Simulation summary

crystal	symmetry	theory	remark	result
In8Ga3N11	P21, monoclinic	r2SCAN meta-GGA	-	energy relative to the most stable decomposition products 17 meV per atom
Zn4PoSe3	I-42m	r2SCAN meta-GGA	with spin-orbit coupling	energy relative to the most stable decomposition products 34 meV per atom
TlIn11Th2(BO3)14	R-3, rhombohedral	r2SCAN meta-GGA	-	energy relative to the most stable decomposition products 35 meV per atom
CoTi3O7	P-1, triclinic	r2SCAN meta-GGA	-	energy relative to the most stable decomposition products 27 meV per atom
Na2BaCuGaSi3	Pmn21, orthorhombic	r2SCAN meta-GGA	-	energy relative to the most stable decomposition products 65 meV per atom; cohesive energy 3.32 eV atom⁻¹; N(EF) 0.07 per eV per atom
Cu2O	C2/m, monoclinic	r2SCAN+U+rVV10	-	energy relative to the most stable decomposition products 48 meV per atom
Hg5Cd5Te2S8	P21, monoclinic	r2SCAN+rVV10	-	energy relative to the most stable decomposition products 33 meV per atom; cohesive energy 2.46 eV atom⁻¹
Y2Th4SnSe12	C2/m, monoclinic	r2SCAN+rVV10	-	energy relative to the most stable decomposition products 115 meV per atom
CsAgI2	Pcca, orthorhombic	r2SCAN+rVV10	-	energy relative to the most stable decomposition products 11 meV per atom
Be3ScN3	P63/mmc	r2SCAN meta-GGA	-	energy relative to the most stable decomposition products 81 meV per atom
Sr23HgZr4O32	Cmmm	PBE0	with spin-orbit coupling	energy relative to the most stable decomposition products 31 meV per atom
Ca2Cu6Pt7AuO24	P-1, triclinic	r2SCAN+U	-	energy relative to the most stable decomposition products 57 meV per atom
W3Ni4Pt2	Immm, orthorhombic	r2SCAN meta-GGA	with spin-orbit coupling	energy relative to the most stable decomposition products 35 meV per atom
Rb4Nb19O49	Immm, orthorhombic	r2SCAN meta-GGA	-	energy relative to the most stable decomposition products 9 meV per atom; N(EF) 0.08 per eV per atom
NaLi2In3Rh4F24	R-3, rhombohedral	r2SCAN meta-GGA	-	energy relative to the most stable decomposition products 24 meV per atom; cohesive energy 3.98 eV atom⁻¹
BaAc4NiS4	Pmmn	r2SCAN meta-GGA	-	energy relative to the most stable decomposition products 36 meV per atom; N(EF) 0.47 per eV per atom
SrCa3Y2Hf8Cu3Te6	I4/mmm, tetragonal	r2SCAN meta-GGA	-	energy relative to the most stable decomposition products 39 meV per atom
Al2WO6	Pbcn, orthorhombic	r2SCAN+U	-	energy relative to the most stable decomposition products 16 meV per atom
K12BaY13SbS25	P1, triclinic	r2SCAN meta-GGA	-	energy relative to the most stable decomposition products 20 meV per atom
Bi2CdZnO4Cl2	Pm, monoclinic	r2SCAN+D4	-	energy relative to the most stable decomposition products 51 meV per atom
Ru3Pt	R-3m, rhombohedral	r2SCAN meta-GGA	-	energy relative to the most stable decomposition products 29 meV per atom; N(EF) 1.00 per eV per atom
BaFeO2	P42/mmc, tetragonal	r2SCAN+U	-	energy relative to the most stable decomposition products 29 meV per atom
Sc2HgB3	R-3m, rhombohedral	r2SCAN meta-GGA	with spin-orbit coupling	energy relative to the most stable decomposition products 41 meV per atom
GdMg11FeSi11O36	Pm, monoclinic	r2SCAN meta-GGA	-	energy relative to the most stable decomposition products 267 meV per atom